Calculated properties

| compound | system | functional | remark | result |
|---|---|---|---|---|
| a-InGaZnO₄ at a low density of 5.53 g/cm³ | Zn atom (bonded to 4 O; 2.81 Å from the defect) at interstitial H (charge -1; as a hydroxyl; nearest metals Zn at 2.5 Å, Ga at 2.6 Å, In at 2.7 Å, Zn at 2.8 Å and Ga at 3.0 Å) | LAK on r2SCAN geometries | such values missed their lab check; a learned potential made the glass; the structure isn't a minimum in HSE06; metals trap two of the electrons, and in HSE06 such forms are almost never as stable as charge +1; includes a lasting rearrangement of the glass | ⁶⁷Zn quadrupolar coupling constant C_Q 27.2 MHz |
| a-InZnO (In:Zn = 1:2) | Zn atom (bonded to 4 O; 3.78 Å from the defect) at an O vacancy (charge 0; the missing O was bonded to 2 In and 2 Zn; nearest metals Zn at 1.7 Å, In at 1.8 Å, In at 2.1 Å, Zn at 2.9 Å and Zn at 3.5 Å) | HSE06 on r2SCAN geometries | such values missed their lab check; a learned potential made the glass; it may ionize in a larger cell | ⁶⁷Zn quadrupolar coupling constant C_Q 19.2 MHz |
| amorphous InGaZnO_x (In/Ga/Zn molar ratio 1/1/2) | Zn atom (bonded to 4 O; 3.02 Å from the defect) at an O vacancy holding two H (charge 0; as two H on metals; the missing O was bonded to 1 In and 3 Zn; nearest metals Zn at 1.8 Å, In at 2.1 Å, Zn at 2.1 Å, Zn at 2.6 Å and Zn at 3.5 Å) | LAK on r2SCAN geometries | such values missed their lab check; a learned potential made the glass | ⁶⁷Zn quadrupolar coupling constant C_Q -23.0 MHz |
| a-InZnO (In:Zn = 1:3) | Zn atom (bonded to 4 O at 1.93 to 2.07 Å), sample 2, generated by quenching, no defect introduced | r2SCAN | such values missed their lab check; a learned potential made the glass | ⁶⁷Zn quadrupolar coupling constant C_Q 22.1 MHz; quadrupolar asymmetry parameter η_Q 0.40 |
| amorphous InGaZnO_x (In/Ga/Zn molar ratio 4/2/3) | Zn atom (bonded to 4 O; 2.35 Å from the defect) at an O vacancy (charge +2; the missing O was bonded to 1 Ga and 2 Zn; nearest metals Zn at 2.0 Å, Ga at 2.1 Å, Zn at 2.3 Å, In at 3.5 Å and Ga at 3.6 Å) | HSE06 on r2SCAN geometries | such values missed their lab check; a learned potential made the glass | ⁶⁷Zn quadrupolar coupling constant C_Q 40.6 MHz |
| amorphous InGaZnO_x (In/Ga/Zn molar ratio 5/1/3) | Zn atom (bonded to 4 O; 2.55 Å from the defect) at interstitial H (charge +1; as a hydroxyl; nearest metals Zn at 2.3 Å, Zn at 2.6 Å, In at 2.6 Å, In at 2.6 Å and Ga at 2.8 Å) | LAK on r2SCAN geometries | such values missed their lab check; a learned potential made the glass | ⁶⁷Zn quadrupolar coupling constant C_Q -20.8 MHz |
| amorphous InGaZnO_x (In/Ga/Zn molar ratio 1/3/2) | Zn atom (bonded to 4 O; 3.31 Å from the defect) at interstitial H (charge -1; as H on metal; nearest metals Zn at 1.8 Å, In at 1.9 Å, Ga at 2.7 Å, In at 3.2 Å and Ga at 3.2 Å) | LAK on r2SCAN geometries | such values missed their lab check; a learned potential made the glass; usually not the lowest form at this charge | ⁶⁷Zn quadrupolar coupling constant C_Q 24.3 MHz |
| a-GaZnO (Ga:Zn = 1:2) | Zn atom (bonded to 4 O at 1.96 to 2.03 Å), sample 2, generated by quenching, no defect introduced | HSE06 on r2SCAN geometries | such values missed their lab check; a learned potential made the glass | ⁶⁷Zn quadrupolar coupling constant C_Q -14.7 MHz |
| a-GaZnO (Ga:Zn = 5:1) | Zn atom (bonded to 4 O; 2.94 Å from the defect) at an O vacancy holding one H (charge +1; as H on metal; the missing O was bonded to 3 Ga; nearest metals Ga at 2.0 Å, Ga at 2.4 Å, Ga at 2.5 Å, Ga at 3.1 Å and Zn at 3.5 Å) | HSE06 on r2SCAN geometries | such values missed their lab check; a learned potential made the glass | ⁶⁷Zn quadrupolar coupling constant C_Q -25.6 MHz |
| a-GaZnO (Ga:Zn = 1:5) | Zn atom (bonded to 4 O at 1.96 to 2.03 Å) (the lower in coupling of 2 such), sample 1, generated by quenching, no defect introduced | r2SCAN | such values missed their lab check; a learned potential made the glass | ⁶⁷Zn quadrupolar coupling constant C_Q -17.3 MHz; quadrupolar asymmetry parameter η_Q 0.75 |
| amorphous In-Ga-Zn oxide (In:Ga:Zn = 1:3:6) | Zn atom (bonded to 4 O at 1.89 to 2.09 Å), defect-free, quenched sample 3 | r2SCAN | such values missed their lab check; a learned potential made the glass | ⁶⁷Zn quadrupolar coupling constant C_Q 29.9 MHz; quadrupolar asymmetry parameter η_Q 0.28 |
| amorphous InGaZnO_x (In/Ga/Zn molar ratio 1/1/4) | Zn atom (bonded to 4 O; 3.37 Å from the defect) at an O vacancy (charge 0; the missing O was bonded to 1 Ga and 2 Zn; nearest metals Ga at 1.5 Å, Zn at 1.7 Å, Zn at 1.7 Å, Zn at 3.4 Å and Zn at 3.4 Å) | r2SCAN | such values missed their lab check; a learned potential made the glass | ⁶⁷Zn quadrupolar coupling constant C_Q -18.9 MHz; quadrupolar asymmetry parameter η_Q 0.83 |
| a-GaZnO (Ga:Zn = 1:1) | Zn atom (bonded to 4 O at 1.96 to 2.10 Å), sample 2, generated by quenching, no defect introduced | LAK on r2SCAN geometries | such values missed their lab check; a learned potential made the glass | ⁶⁷Zn quadrupolar coupling constant C_Q 16.2 MHz |
| a-InZnO (In:Zn = 1:5) | Zn atom (bonded to 5 O; 3.52 Å from the defect) at an O vacancy (charge +2; the missing O was bonded to 3 In and 2 Zn; nearest metals In at 2.5 Å, In at 2.5 Å, Zn at 2.5 Å, In at 2.6 Å and Zn at 2.7 Å) | HSE06 on r2SCAN geometries | such values missed their lab check; a learned potential made the glass; the sign means little, as η is near 1 | ⁶⁷Zn quadrupolar coupling constant C_Q -9.9 MHz |
| a-InZnO (In:Zn = 1:1) | Zn atom (bonded to 4 O; 3.23 Å from the defect) at an O vacancy holding one H (charge -1; as H on metal; the missing O was bonded to 2 In and 1 Zn; nearest metals In at 1.6 Å, In at 1.8 Å, Zn at 2.3 Å, In at 3.2 Å and In at 3.3 Å) | LAK on r2SCAN geometries | such values missed their lab check; a learned potential made the glass; the structure isn't a minimum in HSE06; it may ionize in a larger cell; metals trap two of the electrons, and in HSE06 such forms are almost never as stable as charge +1 | ⁶⁷Zn quadrupolar coupling constant C_Q 30.0 MHz |
| amorphous In-Ga-Zn oxide (In:Ga:Zn = 3:1:2) | Zn atom (bonded to 4 O; 2.24 Å from the defect) at interstitial H (charge +1; as a hydroxyl; nearest metals Zn at 2.2 Å, Ga at 2.5 Å, Ga at 2.8 Å, Zn at 2.8 Å and In at 3.0 Å) | r2SCAN | such values missed their lab check; a learned potential made the glass; the sign means little, as η is near 1 | ⁶⁷Zn quadrupolar coupling constant C_Q 19.0 MHz; quadrupolar asymmetry parameter η_Q 0.99 |
| amorphous In-Ga-Zn oxide (In:Ga:Zn = 1:2:1) | Zn atom (neighbours O at 1.91, 1.94 and 2.18 Å; H at 1.61 Å; nearest metal Ga at 3.14 Å; 1.61 Å from the defect) at interstitial H (charge -1; as H on metal; nearest metals Zn at 1.6 Å, In at 1.9 Å, Ga at 2.8 Å, In at 2.9 Å and In at 2.9 Å) | r2SCAN | such values missed their lab check; a learned potential made the glass; usually not the lowest form at this charge | ⁶⁷Zn quadrupolar coupling constant C_Q 24.1 MHz; quadrupolar asymmetry parameter η_Q 0.31 |